Calculated properties

| compound | symmetry | theory | result |
|---|---|---|---|
| Ba2Sc4Os2SnGe | P4/nmm | r²SCAN | surface energy of the most stable facet and termination 0.24 J m⁻²; Φ (lowest-energy face, lowest-energy termination) 1.65 eV |
| Al$_{12}$FeMn | Amm2 | r²SCAN | surface energy of the most stable facet and termination 1.22 J m⁻²; top-view Al coverage of the most stable facet 98 % |
| Ac$_2$C$_2$N | C2/m | r2SCAN+rVV10 | surface energy of the most stable facet and termination 0.77 J m⁻²; Φ (lowest-energy face, lowest-energy termination) 1.92 eV |
| Al$_{14}$Th$_6$Y$_2$KTe$_2$ | P$\bar{6}$m2 | r²SCAN | surface energy of the most stable facet and termination 0.43 J m⁻²; Φ (lowest-energy face, lowest-energy termination) 1.04 eV |
| La$_7$BaSbAs$_5$S$_2$ | Pmma | r2SCAN+rVV10 | surface energy of the most stable facet and termination 0.42 J m⁻²; Φ (lowest-energy face, lowest-energy termination) 1.40 eV |
| V4C3 | Cmmm | r²SCAN | surface energy of the most stable facet and termination 1.69 J m⁻²; Φ (lowest-energy face, lowest-energy termination) 4.15 eV |
| Ba5Hf4TaN10 | P4/n | r2SCAN+rVV10 | surface energy of the most stable facet and termination 0.59 J m⁻² |
| Ti$_3$BaSb$_4$ | Fmmm | r2SCAN+rVV10 | surface energy of the most stable facet and termination 0.33 J m⁻²; Φ (lowest-energy face, lowest-energy termination) 2.55 eV |
| Y3Si4 | Cmcm | r²SCAN | surface energy of the most stable facet and termination 0.93 J m⁻²; top-view Si coverage of the most stable facet 65 % |
| Sc3CrC3 | Cmcm | r²SCAN | surface energy of the most stable facet and termination 1.38 J m⁻²; Φ (lowest-energy face, lowest-energy termination) 3.18 eV |
| Y$_4$LaBaO$_8$ | P2$_1$/m | r²SCAN | surface energy of the most stable facet and termination 0.71 J m⁻²; Φ (lowest-energy face, lowest-energy termination) 2.02 eV |